- CPbV3 (Cmcm), P = 16 GPa: PBEsol volume per atom 12.7 Å^3/atom
- CH5NO2 (Pc), P = 4 GPa: vdW-DF2 computed lowest direct band-gap energy E_dir 3.983 eV
- Ba2F6Zn (I4/mmm), -3% (110) biaxial strain: HSE06 computed lowest direct band-gap energy E_dir 7.961 eV, total energy per atom referenced to zero strain 8.172 meV/atom, avg. in-plane stress (+ = tension) -2.591 GPa
- C2I4O2Pt2 (C2/c), -2.25% biaxial strain in the (001) plane, other dimensions held: r2SCANh computed bandgap 2.41 eV
- ScP (P-6m2), -3% uniaxial strain along [11-20]: r2SCAN density of states within about 0.2 eV of the Fermi energy 0.082 states/eV per atom, total energy per atom referenced to zero strain 8.289 meV/atom, uniaxial stress σ (positive in tension) -4.475 GPa
- Pb4SSeTe2 (Imm2): r2SCAN computed bandgap 0.59 eV
- FLiSeSr (P4/nmm): WC computed lowest direct band-gap energy E_dir 3.129 eV
- As4HgIn4Se (R3m): PBEsol computed bandgap 0.00 eV
- CaO7Si2Zr (C2): MS2 (remark: doubtful) hole effective mass m_h* harmonically averaged over directions 2.717 mₑ
- HfTiAg (P4/mmm): v2-sregTM density of states within about 0.2 eV of the Fermi energy 0.475 states/eV per atom
- C2H4N2NiO4 (P2_1/c): rVV10 (remark: not the ground state) VRH shear modulus G 9.19 GPa, E_VRH 24.31 GPa, maximum site-projected spin moment 1.585 μ_B, Hill-averaged Poisson ratio 0.322
- AsPt5Y (P4/mmm): r2SCAN volume per atom 17.1 Å^3/atom
- Re2S7TeW2 (Pm): rVV10 density of states within about 0.4 eV of the Fermi energy 0.486 states/eV per atom, VRH shear modulus G 28.67 GPa, E_VRH 71.91 GPa, Hill-averaged Poisson ratio 0.254
- sodium chromate(VI) (Na2CrO4) (R-3), +1% (0001) biaxial strain: r2SCAN computed lowest direct band-gap energy E_dir 3.262 eV
- In5B3As5Sb3 (R3m): PET-OMAD-S (machine-learned potential) c44 18.61 GPa, Hill-averaged Poisson ratio 0.382, empirical-model Hv 2.129 GPa, longitudinal acoustic velocity (polycrystalline average) 3.582 km s⁻¹, transverse sound velocity v_t of the polycrystalline aggregate 1.566 km s⁻¹, Debye temperature from elastic constants 181.7 K
- AsS3Sc3 (Cm): v2-sregTM photon energy at which the absorption coefficient reaches 10 μm⁻¹ 2.591 eV, reflectance R at λ = 589 nm 26.17 %, refractive index at 589 nm 3.085, Im(ñ) at 589 nm 0.162, refractive index at 193 nm 1.333, Im(ñ) at 193 nm 1.246
- Mg2S2Te3Zn3 (R3m): PBEsol volume per atom 26.0 Å^3/atom
- CsMgF3 (Pm-3m), started as P4/mbm: PET-MAD-S 1.6 (machine-learned potential) volume per atom 14.7 Å^3/atom
- HfSeCl2 (R3m): MACE-MPA-0 (machine-learned potential) softest optical mode frequency at q = 0 (negative if unstable) 20.48 1/cm
- Li7Pt (Fm-3m), +3% (001) biaxial strain: MS2 volume per atom 15.5 Å^3/atom
- Mg2InVO6 (R3): PBEsol compression modulus 140 GPa
- BaCa2CdSi2O8 (P-3m1), on the lattice of BaCa2MgSi2O8: HSE06 computed lowest direct band-gap energy E_dir 6.354 eV
- BaBiFSe2 (P4/nmm), under uniaxial strain of +1.5% in the [110] direction: SevenNet-0 (machine-learned potential) total energy per atom referenced to zero strain 1.115 meV/atom, uniaxial stress σ (positive in tension) 0.846 GPa
- Pb5SSe2Te2 (R-3m), R-3m order with 43% unlike pairs: r2SCAN (remark: doubtful) hole effective mass m_h* harmonically averaged over directions 0.144 mₑ